Calculated properties

Q: What does PBEsol on HSE06 geometries give for cobalt replacing hafnium in HfZrO$_4$ (Pc) (polar orthorhombic phase, Hf and Zr in alternate (001) planes, charge -1, spin 2, about C1 symmetry, nucleus: O with 1 Co at 1.86 Å, 1 Hf at 2.19 Å and 1 Zr at 2.23 Å, 1.86 Å from the atom with the most spin)?
A: The a$_{iso}$(¹⁷O) is -14.8 MHz, the anisotropic ¹⁷O hyperfine coupling constant b (A∥ = a + 2b) is 2.64 MHz, the C$_Q$(¹⁷O) is -1.61 MHz and the net spin within the atom's Voronoi cell is 0.329 electrons.

Task: estimate the DD-PBE0 on HSE06 geometries result for lanthanum replacing aluminum paired with the oxygen self-interstitial in alpha-Al$_2$O$_3$ (charge -1, spin 1/2, about C1 symmetry, nucleus: O with 3 Al at 1.79 to 1.86 Å and 1 La at 2.55 Å, 2.13 Å from the atom with the most spin) (remark: this charge is never the stable one).
Answer: a$_{iso}$(¹⁷O) -24.6 MHz, anisotropic ¹⁷O hyperfine coupling constant b (A∥ = a + 2b) -8.86 MHz, C$_Q$(¹⁷O) 3.05 MHz and net spin within the atom's Voronoi cell 0.047 electrons

Q: What does HSE06 give for magnesium replacing hafnium paired with tin replacing hafnium in monoclinic HfO$_2$ (P2$_1$/c) (charge -1, spin 1/2, about C1 symmetry, nucleus: O with 1 Sn at 2.04 Å and 2 Hf at 2.07 to 2.18 Å, 2.72 Å from the atom with the most spin) (remark: this charge is never the stable one)?
A: The a$_{iso}$(¹⁷O) is -7.77 MHz, the anisotropic ¹⁷O hyperfine coupling constant b (A∥ = a + 2b) is -7.06 MHz, the C$_Q$(¹⁷O) is -4.05 MHz, the EFG asymmetry parameter η is 0.56, the net spin within the atom's Voronoi cell is 0.037 electrons and the l = 0 projected spin population in the atom's PAW sphere is 0.001 electrons.

Q: What does r2SCAN on HSE06 geometries give for osmium replacing germanium in rutile GeO$_2$ (charge +1, spin 3/2, about D2h symmetry, nucleus: O with 2 Ge at 1.90 to 1.95 Å and 1 Os at 1.93 Å, 1.93 Å from the atom with the most spin, mean of 4 alike) (remark: the ground state is unsure; in a test radical the isotropic part was over 25% off the all-electron value)?
A: The a$_{iso}$(¹⁷O) is -6.66 MHz and the anisotropic ¹⁷O hyperfine coupling constant b (A∥ = a + 2b) is -5.57 MHz.